{"compound": "TiTaRu2", "space_group": "P4/mmm", "method": "MACE-MPA-0 (machine-learned potential)", "elastic constant C44 [GPa]": 66.96, "highest zone-centre vibration of the computed cell [cm⁻¹]": 269.2}
{"compound": "tetragonal La2SbF2Br", "space_group": "P4mm", "method": "GGA-PBE", "elastic constant C44 [GPa]": 11.19, "highest zone-centre vibration of the computed cell [cm⁻¹]": 255.1}
{"compound": "CoNiSi2Ge2", "space_group": "P4/mmm", "system": "2 + 2 superlattice", "method": "PET-OMat-S (machine-learned potential)", "elastic constant C44 [GPa]": 41.53}
{"compound": "rhombohedral B4AsPSb2", "space_group": "R3m", "system": "1 + 1 superlattice", "method": "PET-OMAD-S (machine-learned potential)", "elastic constant C44 [GPa]": 77.72, "Poisson's ratio (Hill average)": 0.220, "Vickers hardness (empirical estimate) [GPa]": 12.58, "longitudinal speed of sound in a polycrystal [km/s]": 6.560, "transverse speed of sound in a polycrystal [km/s]": 3.932, "elastic Debye temperature [K]": 523.7}
{"compound": "Ru2IrNi", "space_group": "I4/mmm", "method": "MACE-MPA-0 (machine-learned potential)", "elastic constant C44 [GPa]": 215.2, "highest zone-centre vibration of the computed cell [cm⁻¹]": 176.2}
{"compound": "tetragonal ZrHfCN", "space_group": "P4/mmm", "method": "MACE-MPA-0 (machine-learned potential)", "elastic constant C44 [GPa]": 165.4, "highest zone-centre vibration of the computed cell [cm⁻¹]": 467.6, "Poisson's ratio (Hill average)": 0.227, "longitudinal speed of sound in a polycrystal [km/s]": 7.276, "transverse speed of sound in a polycrystal [km/s]": 4.323, "elastic Debye temperature [K]": 618.4}
{"compound": "trigonal CdZn3Se2Te2", "space_group": "P3m1", "method": "DFT-LDA", "remark": "doubtful", "elastic constant C44 [GPa]": 17.44, "Poisson's ratio (Hill average)": 0.352, "longitudinal speed of sound in a polycrystal [km/s]": 3.750, "transverse speed of sound in a polycrystal [km/s]": 1.790, "elastic Debye temperature [K]": 203.0}
{"compound": "rhombohedral Al2AsP", "space_group": "R3m", "method": "SevenNet-l3i5 (machine-learned potential)", "elastic constant C44 [GPa]": 30.84, "highest zone-centre vibration of the computed cell [cm⁻¹]": 401.4}